Compound  Space group  Case  Method  Remark  Ionization energy [eV]  measured
(110)-oriented zinc-blende indium(III) nitride surface  -  slab thickness = 10.7 Å  WC  -  5.2  -
Sn2SeS3  P-3m1  sheet, 1 layer  PBE+D3(BJ)  -  6.5  -
TiBi2AlO6  R-3  (11-20) surface, 5.5 Å film  r2SCAN meta-GGA  -  3.6  -
(11-20)-oriented CsK<sub>3</sub>Cl<sub>4</sub> surface  R-3m, no. 166  slab thickness = 11.6 Å  DFT (PBE)  -  5.7  -
(010)-oriented CsInTe<sub>3</sub> surface  P2<sub>1</sub>/c, no. 14  slab thickness = 6.6 Å  DFT-LDA  -  4.6  -
(010)-oriented SnSiO<sub>4</sub> surface  Cmmm, no. 65  slab thickness = 6.4 Å  HSE06@PBE  -  8.9  -
SnO (stannous oxide)  Pmn2<sub>1</sub>, no. 31  two-dimensional (2D) nanosheet, 1 monolayer  DFT-LDA  -  5.7  SnO (P4/nmm): ionisation energy 4.65 eV (film, p-type, measured in air, photoelectron spectroscopy in air)
(111)-oriented vacancy-ordered double perovskite cesium titanium(IV) chloride surface  -  slab thickness = 17.6 Å  DFT (PBE)  -  6.6  -
HfPtS<sub>4</sub>  -  two-dimensional (2D) nanosheet  r2SCAN+rVV10  -  6.4  -
(001)-oriented pyrite iron diselenide surface  -  slab thickness = 11.4 Å  DFT (PBE)  doubtful  4.5  -
(001)-oriented rock-salt lead sulphide surface  -  slab thickness = 14.9 Å  WC  -  4.2  PbS (Fm-3m): ionisation energy 5 eV (photoemission threshold)
low quartz (silicon dioxide)  -  (0001) surface plane, slab thickness = 16.4 Å  SCAN  -  8.7  SiO2 (amorphous): ionisation energy 9.4 eV